First-principles data

compound	space group	system	method	remark	static dielectric constant
AlInN2	P3m1	+1.5% uniaxial deformation along [0001], cell otherwise fixed	PBEsol	doubtful	11.4
Cu2AlGaS4	I-4	-3% biaxial strain in the (001) plane	r2SCAN+D4	-	8.7